Simulation summary

Ra2LaBiO6 in C2/m was studied in r²SCAN, where its crystal density equals 8.45 g/cm3, its decomposition energy ΔEd (compound minus competing phases) equals -100 meV/atom and its cohesive energy (E_coh) equals 5.17 eV/atom.
Within r²SCAN+rVV10, Gd2CuO4 in I4/mmm is found to have a crystal density of 8.31 g/cm3, a decomposition energy ΔEd (compound minus competing phases) of -15 meV/atom and a cohesive energy (E_coh) of 6.38 eV/atom.
CuBS3 in Cc was studied in r²SCAN, where its crystal density equals 3.44 g/cm3, its decomposition energy ΔEd (compound minus competing phases) equals 146 meV/atom and its cohesive energy (E_coh) equals 4.04 eV/atom.
NbMoFeB2 in Cmmm was studied in r²SCAN, where its crystal density equals 8.10 g/cm3, its decomposition energy ΔEd (compound minus competing phases) equals 7 meV/atom, its cohesive energy (E_coh) equals 6.38 eV/atom and its DOS at EF equals 0.39 per eV per atom.